{"formula": "OH-terminated α-cristobalite SiO2(101) with 4.9 single Si-OH groups per nm²", "case": "band of the bend of OH bonded to Ge (the higher in wavenumber of 2 such; one mode per cell) at the reacting site after the step Ge-O-H* + Hf(NMe2)4 → Ge-O-Hf(NMe2)3* + HNMe2 (earlier: GeCl4 binds at O-H and loses Cl as HCl, then H2O replaces the grafted group's Cl with OH, releasing HCl (three times)), cell area 1.6 nm²", "xc": "DFT-PBEsol", "remark": "not checked against measurements; the product may have lower forms; rough, from few k-points", "in-plane infrared intensity I_x + I_y per cell [km/mol]": 130}
{"formula": "α-Al2O3(0001) (hydroxylated, bridging OH: 15.3 nm⁻²)", "case": "band of the antisymmetric Mo-Cl stretch of Cl bonded to Mo (2 modes per cell) at the reacting site before the step O-MoCl4* + H2O → O-MoCl3(OH)* + HCl (earlier: MoCl5 binds at O-H and loses Cl as HCl), cell area 1.4 nm²", "xc": "r2SCAN+rVV10", "remark": "not checked against measurements; less sure, as it couples to atoms that were held", "I_IR per cell (E ⊥ surface) [km/mol]": 1.5}